DFT results

We ran HSE06 on trigonal Mg6Ca2SrSb6 (#162) (remark: doubtful: it includes the strain energy of another functional's geometry) and found that its CaMg2Sb2–SrMg2Sb2 mixing energy (P-3m1 endmembers as reference) is 3.476 meV atom⁻¹.